1. Ni8TiGeSi6 (R3, rhombohedral): GGA-PBEsol formation energy -0.50 eV per atom
2. YSc2InN4 (C2/m, monoclinic), neutral In vacancy defect, cell size N_atoms = 32: GGA-PBE net spin moment of the cell 0.901 μB, largest spin moment on one atom 0.130 μB
3. cubic gallium arsenide, (1 1 0) face, film thickness 10.0 Å: PBEsol+D3 ionization energy 4.75 eV; vs observed: ionisation energy = 5.4 eV (single crystal, (110) face, cleaved surface, photoelectric yield spectra)
4. Sn7S2Se5 (C2/m, monoclinic), (1 1 0) face, film thickness 8.1 Å: GGA-PBEsol mean distance to the nearest neighbour 2.677 Å, distance between the film's outermost nuclei 7.106 Å, shortest distance between two atoms 2.584 Å
5. Sr4H7F (P-43m, cubic): r²SCAN formation energy -1.09 eV per atom
6. wurtzite aluminum antimonide, (10-10) face, film thickness 15.1 Å: HSE06@PBE ionization energy 5.11 eV; vs observed: AlSb (F-43m): ionisation energy = 5.2 eV
7. HfZrNbGeO8 (Pm, monoclinic): GGA-PBEsol calculated band gap 0.00 eV
8. Ag2CO3 (P21/m), (001) surface, 14.8 Å film: HSE06@PBE calculated band gap 2.18 eV; vs observed: bulk Ag2CO3 (monoclinic, P21/m): band gap = 2.5 eV
9. Cd2SeTe (P4/nmm), (100) surface, 4.2 Å film: r²SCAN mean distance to the nearest neighbour 2.687 Å, distance between the film's outermost nuclei 2.813 Å, shortest distance between two atoms 2.603 Å
10. CeNi2Ge2 (I4/mmm, tetragonal), (1 0 0) face, film thickness 4.1 Å: r²SCAN work function 4.15 eV
11. WMoS4 (C2/m, monoclinic), freestanding sheet, layer count 1: LAK electron affinity 4.06 eV
12. Sr2Ca2Sb2O (Imm2), neutral O vacancy, 35-atom cell, from the pure elements: GGA-PBE (remark: doubtful: it includes the strain energy of another functional's geometry) formation energy 6.40 eV
13. NbVO5 (P2/m, monoclinic): r²SCAN (remark: doubtful) mean distance to the nearest neighbour 1.775 Å
14. AlGa5P6 (Cm, monoclinic), (0 1 0) face, film thickness 11.7 Å: SevenNet-0 (machine-learned potential) surface energy 0.69 J/m²
15. CdZn4Te5 (I-4m2, tetragonal), (1 0 0) face, film thickness 8.9 Å: GGA-PBEsol ionization energy 5.24 eV
16. Sr2F3Cl (R3m), (11-20) surface, 6.3 Å film: PBE0@PBE calculated band gap 6.90 eV